DFT results

When Ba3SnGe2O8 (P-3m1) is calculated with r²SCAN, the DOS effective mass m_d* of the conduction band is 3.9 m0, the N_C (300 K) is 1.9e+20 per cm³, the energy of the next conduction band above the lowest one is 0.00 eV, the effective hole mass is 2.3 m0, the hole DOS effective mass is 3.9 m0 and the hole effective density of states (Nv) at 300 K is 1.9e+20 per cm³.
When CeCoC2 (Cc) is calculated with r²SCAN, the computed E_g is 0.00 eV.
When NP-LaPtSn is calculated with r²SCAN, the volume-normalised absorption cross-section of a small spherical particle in water over 400–700 nm is 16 μm²/μm³ and the volume-normalised absorption cross-section of a small spherical particle in water over 700–1350 nm is 6.8 μm²/μm³.
We ran HSE on YbPuO4 (R-3m, rhombohedral) and found that its computed E_g is 2.56 eV.
We ran r²SCAN on Sr3Au3Al2 (Cmcm, orthorhombic) and found that its bulk resistivity times mean free path along the axis where the product is largest is 56.8 ×10⁻¹⁶ Ω m².
We ran r2SCAN+rVV10 shifted to the HSE06 gap on CaN2Br2 (C2/m, monoclinic) and found that its absorption threshold for vertical transitions at α = 1 μm⁻¹ is 6.62 eV, its computed optical absorption onset relative to E_g is 0.32 eV, its absorption threshold for vertical transitions at α = 10 μm⁻¹ is 6.72 eV, its coefficient of direct absorption for 589 nm light is 0.00 per μm and its limiting efficiency of a 0.5-micrometre-thick solar cell based on the direct absorption spectrum is 0.0 %.
When Ba4Y2Cu5FeO14 (Cmmm) is calculated with r2SCAN+U, the average Bader volume of Ba is 22.0 Å³, the average Bader volume of Y is 11.8 Å³, the average Bader volume of Cu is 10.2 Å³, the average Bader volume of Fe is 12.2 Å³ and the average Bader volume of O is 12.4 Å³.
We ran r²SCAN on NaBO2 (R-3c, rhombohedral) and found that its CBM effective mass is 0.55 m0.
We ran r²SCAN on Ti3Ni4P4 (Immm, orthorhombic) and found that its absorptive part ε_2 of the interband dielectric function averaged from 800 to 2500 nm is 32.
We ran r2SCAN shifted to the HSE06 gap on CuInGeS4 (I-4) and found that its computed optical absorption onset relative to E_g is 0.03 eV, its absorption threshold for vertical transitions at α = 10 μm⁻¹ is 3.19 eV, its coefficient of direct absorption for 589 nm light is 0.00 per μm and its limiting efficiency of a 0.5-micrometre-thick solar cell based on the direct absorption spectrum is 13.3 %.
We ran r²SCAN on CrCoAl12 (Amm2, orthorhombic) and found that its shortest Co–Al distance is 2.42 Å and its shortest Cr–Al distance is 2.46 Å.
We ran r2SCAN+rVV10 on Na3TcCl7 (Cm, monoclinic) and found that its DOS effective mass m_d* of the conduction band is 19 m0, its N_C (300 K) is 2.1e+21 per cm³, its energy separation to the next conduction band of the same spin is 0.00 eV, its hole DOS effective mass is 14 m0, its hole effective density of states (Nv) at 300 K is 1.2e+21 per cm³ and its energy separation to the next valence band of the same spin is 0.09 eV.